Calculated properties

L21 CrRu2Ge was studied in PBEsol, where its total magnetic moment per atom equals 0.00 μB/atom.

Within r2SCAN, Hf5Ge3Si in P63/mcm is found to have a total magnetic moment per atom of 0.00 μB/atom.

Within r2SCAN+rVV10, CdAs2H6I2 in C2/m is found to have an average volume per atom of 20.2 Å³/atom.

Within r2SCAN, LuZrPd2 in P4/nmm is found to have a formation energy of -0.79 eV per atom.